At the r²SCAN level, an O atom (bonded to 3 In and 1 Zn; 2.86 Å from the defect) at an O vacancy holding one H (charge +1; as H on metal; the missing O was bonded to 2 In, 1 Ga and 1 Zn; nearest metals In at 2.0 Å, In at 2.1 Å, Ga at 2.7 Å, Zn at 2.9 Å and Zn at 3.0 Å) in amorphous In-Ga-Zn-O (In:Ga:Zn = 3:2:1) (remark: not checked against measurements; a learned potential made the glass; without the cell's charged background, about 0.2 eV higher per unit of positive charge; with the core hole its sign may differ) shows an O 1s XPS binding energy shift (initial-state approximation) referenced to the mean of all O sites in the defect-free film of -0.18 eV and an initial-state ΔBE(O 1s) vs. the same atom without the defect of -0.28 eV.
According to r2SCAN on HSE06 geometries, a silicon–aluminum defect pair (Si_{C}–Al_{Si}) in 4H-carborundum (4H polytype, charge 0, spin 1/2, on the quasi-cubic site of C and the quasi-cubic site of Si, about C3v symmetry, nucleus: Al with 3 C at 1.93 Å and 1 Si at 2.36 Å, part of the defect, 2.36 Å from the atom with the most spin) has a ²⁷Al quadrupolar coupling constant of 18.2 MHz and a spin density integrated over the atom's Voronoi cell of 0.115 electrons.
According to PBE0-D3(BJ) on r2SCAN+rVV10 geometries, one Xe atom in amorphous Si28B24N54C8H10 cell representing SiBCN with 8 at.% H (at the bottleneck of one simulation cell, centered 1.73 Å from the nearest atom of the unperturbed glass, shortest guest–host contact Xe···H 2.35 Å) (remark: not checked against measurements; the glass is a bond-switching model; bonds of the glass change; what the saddle joins is unconfirmed; a structure isn't fully relaxed; the barrier is only a lower bound for its path; one of the path's saddles is unconfirmed, so the barrier may be too low; counted from a lower form of the glass) has a diffusion energy barrier ΔE_diff (top of the easiest pathway through the glass, with the lowest-energy site as zero) of 5.41 eV.
According to RPBE, a single W adatom on Cu(100) with a quarter monolayer of I (remark: not checked against measurements; the search for paths was incomplete; a lower route may have been missed; a lower site may have been missed; it may sink or react before it hops; the added element's arrangement is assumed) has a lowest hopping diffusion barrier of 0.502 eV.
At the r2SCAN+rVV10 level, initially bare Si(100), with buckled dimers (p(2×2)), after adsorbing 6.8 HBr per nm² (1.18 nm² cell) (remark: a rebuilt layer, which a real surface needn't reach; this method missed its lab check on level shifts) shows a change in vacuum level on surface modification, aligned to the potential in the slab interior of 0.27 eV.
According to HSE06 on r2SCAN geometries, an In atom (bonded to 5 O; 3.88 Å from the defect) at an O vacancy holding two H (charge +2; as one H on metal and a hydroxyl; the missing O was bonded to 1 In and 2 Ga; nearest metals Ga at 2.0 Å, Ga at 2.1 Å, In at 2.4 Å, In at 3.0 Å and Ga at 3.7 Å) in amorphous InGaO_x (In/Ga = 2/1) (remark: such values missed their lab check, which had only other elements; a learned potential made the glass) has a QCC C_Q for In-115 of 137 MHz.
According to RPBE//r2SCAN+rVV10, the reaction La-O-H* + AlMe3 → La-O-AlMe2* + CH4 (next cycle's ligand exchange; following O-H* + LaCp3 → O-La(C5H5)2* + CpH and then O-La(C5H5)2* + H2O → O-La(C5H5)(OH)* + CpH and then O-La(C5H5)(OH)* + H2O → O-La(OH)2* + CpH; the grafted La is bonded to two O and two OH of the surface) on α-cristobalite SiO2(101) with 4.9 single silanols per nm² (1.63 nm² cell) (remark: r2SCAN+rVV10 missed its lab check on barriers; the starting surface has a lower form) has a transition-state energy above the adsorbed reactants of 0.64 eV, a ΔETS (vs. separated reactants) of -0.06 eV and a reverse activation energy relative to the adsorbed products of 1.19 eV.
According to r²SCAN, Li interstitial at an a-type TED in gallium mononitride (P63mc) (Burgers vector 1/3⟨11-20⟩, line along [0001], glide plane (1-100), core structure: 8 ring, one defect per 10.4 Å of line) has a nearest-neighbour distance of Li in the bulk, charge state +1 of 1.95 Å and a net charge on the lithium atom from Löwdin population analysis, for the bulk defect with total charge +1 of 0.83 e.